DFT results

## CH3 adsorbed on Rh(111) precovered with 4.0 CH per nm², 1.01 nm² cell
RPBE//rev-vdW-DF2 results
remark: the same calculation in rev-vdW-DF2 missed its lab check on clean surfaces
adsorption energy (negative if bound): -1.51 eV
change in adsorption energy from the clean surface (positive if weaker): -0.10 eV